With PBE, we obtain for Pb2NbRuO6 (space group P4/mmm) (-2.25% biaxial strain in the (001) plane) a strain along the (001) plane normal of 1.495 %.
With PBEsol, we obtain for Ruddlesden-Popper strontium orthostannate (space group I4/mmm, tetragonal) (+1% biaxial strain parallel to (001)) a strain along the (001) plane normal of -0.626 %.
With r²SCAN, we obtain for LaRh2As2 (space group P4/nmm, tetragonal) (+0.75% biaxial strain parallel to (001)) a strain along the (001) plane normal of -0.849 %.
With PBEsol, we obtain for layered perovskite Sr2MoO4 (space group I4/mmm) (-3% biaxial strain in the (001) plane) a strain along the (001) plane normal of 2.030 %.